DFT results

Compound & Symmetry & Theory & Mean atomic volume [Å³ per atom] \\
\hline
ordered Mg0.5Zn0.5ThN2 & #25 & r²SCAN & 15.7 \\